Computed values

Cu₈Ru in #139
functional: r2SCAN+rVV10
density of states within about 0.2 eV of the Fermi level: 0.636 states/eV per atom

PbTe₃ in #123
functional: SCAN
remark: doubtful: the k-mesh, or the interpolation on it, may be too coarse
density of states within about 0.2 eV of the Fermi level: 0.391 states/eV per atom
mean Fermi velocity: 11.65 10⁵ m/s

ReTa₄ in #166
functional: HSE03
density of states within about 0.2 eV of the Fermi level: 0.743 states/eV per atom

Zn₄Au₃Pd in #123
functional: HISS
density of states within about 0.2 eV of the Fermi level: 0.216 states/eV per atom

MgAgZn2 in P4/mmm, on the lattice of MgPdZn2
functional: GGA-PBEsol
density of states within about 0.2 eV of the Fermi level: 0.283 states/eV per atom
mean Fermi velocity: 11.55 10⁵ m/s
Drude plasma energy (mean over directions): 8.920 eV
Drude plasma energy (in the basal plane): 9.130 eV
Drude plasma energy (along c): 8.485 eV
resistivity times mean free path, ρλ (mean over directions): 8.124 10⁻¹⁶ Ω m²

HgRuZr₂ in #123, on the lattice of Zr2RuZn
functional: optB86b-vdW
density of states within about 0.2 eV of the Fermi level: 0.762 states/eV per atom
mean Fermi velocity: 3.589 10⁵ m/s

Ni₂La₂GeP in #187
functional: HISS
density of states within about 0.2 eV of the Fermi level: 0.286 states/eV per atom

ordered PbGe₀.₅Sn₀.₅ in #25, at 4.5 GPa
functional: r2SCAN+rVV10+SOC
density of states within about 0.2 eV of the Fermi level: 0.142 states/eV per atom